Simulation summary

According to r2SCAN, Sc2Zr [C2/m] has a shear modulus of 39.3 GPa, a Young modulus of 98.6 GPa, a Poisson's ratio of 0.25, a density ρ of 4.13 g cm⁻³, an inverse volume compressibility of 66.9 GPa and an A_U of 0.02.
According to r2SCAN+U shifted to the HSE06 gap, monoclinic CaMnO2 [P21/m] has a direct absorption onset at α = 1 μm⁻¹ of 4.40 eV, a theoretical absorption onset relative to the band gap of 0.69 eV, a direct absorption onset at α = 10 μm⁻¹ of 5.41 eV, a direct absorption coefficient at 589 nm of 0.00 per μm and an ideal solar cell efficiency η (thickness L = 0.5 μm, direct absorption) of 0.0 %.
According to r2SCAN, monoclinic La4Pd2N [C2/m] has an elastic constant C46 of -2.4 GPa.
According to r2SCAN+rVV10, rhombohedral K2HgPaI6 [R3] has a net magnetic moment μ of 0.10 μB per atom.
According to r2SCAN+rVV10, orthorhombic ordered SbTe0.5S2.5 [Cmcm] has a n(S 3p) per atom summed over filled states of 4.6 and a S 3p-band center vs. VBM (occupied states) of -2.55 eV.
According to r2SCAN, cubic YAgZnIn [F-43m] has a shear modulus of 31.4 GPa, a Young modulus of 83.2 GPa, a Poisson's ratio of 0.33, a density ρ of 7.69 g cm⁻³, an inverse volume compressibility of 80.0 GPa and an A_U of 0.72.
According to r2SCAN, orthorhombic KZrSnF7 [Pmna] has a n(Sn 5p) per atom summed over filled states of 0.9, a Sn 5p-band center vs. VBM (occupied states) of -3.62 eV, a n(F 2p) per atom summed over filled states of 5.6 and a F 2p-band center vs. VBM (occupied states) of -4.13 eV.
According to r2SCAN+rVV10, orthorhombic Ba2LaZnSe5 [Cmc21] has a nearest-neighbour bond length d(Zn–Se) of 2.45 Å, a nearest-neighbour bond length d(La–Se) of 2.87 Å and a nearest-neighbour bond length d(Ba–Se) of 3.25 Å.
According to r2SCAN, Mg17RhAl11 [Cm] has a ħω_p of 3.45 eV, a √⟨v_F²⟩ of 5.10 ×10⁵ m/s, an interconnect figure of merit ρλ of 22.7 ×10⁻¹⁶ Ω m², a minimum plasma frequency of 3.35 eV, a largest principal plasma frequency of 3.59 eV and a figure of merit ρλ along the optimal transport axis of 21.0 ×10⁻¹⁶ Ω m².
According to r2SCAN, Zr4O [Cmce] has a N(E_F) of 0.60 per eV per atom.
At the r2SCAN level, rhombohedral K4BaV6O18 [R3c] shows a n(K 3p) per atom summed over filled states of 6.0, a K 3p-band center vs. VBM (occupied states) of -10.93 eV, a n(Ba 5p) per atom summed over filled states of 6.0, a Ba 5p-band center vs. VBM (occupied states) of -9.60 eV, a n(V 3d) per atom summed over filled states of 3.0 and a V 3d-band center vs. VBM (occupied states) of -2.82 eV.
At the r2SCAN+rVV10 level, La4As3Se [I4/mmm] shows an EFG tensor eigenvalue V_zz for Se of 0.24 ×10²¹ V/m² and a selenium electric field gradient (EFG) asymmetry parameter of 0.00.
According to r2SCAN, monoclinic Zr6As2O [C2/m] has an unscreened Drude plasma energy of 2.76 eV, a minimum unscreened plasma energy over polarizations of 1.99 eV, a lowest plasmon energy of 17.66 eV, a percentage of solar radiation absorbed by an opaque slab of 45 %, a T_vis of a 10 nm film of 21 % and a spectral width of the indefinite-permittivity range of 0.00 eV.
At the r2SCAN level, DyPN2 [Pmmn] (remark: 4f levels left out) shows a theoretical direct band gap of 2.11 eV.
According to HSE06, monoclinic Li2SrBr4 [C2/m] has a theoretical direct band gap of 5.79 eV and a theoretical E_g (with SOC) of 5.69 eV.
At the r2SCAN level, tetragonal K3Cr(O2)4 [I-42m] shows a shear modulus of 20.5 GPa, a Young modulus of 52.7 GPa, a Poisson's ratio of 0.28, a density ρ of 2.92 g cm⁻³, an inverse volume compressibility of 39.5 GPa and an A_U of 0.52. When K3Cr(O2)4 (I-42m) is measured, the density is 2.89 g/cm³ (tetragonal).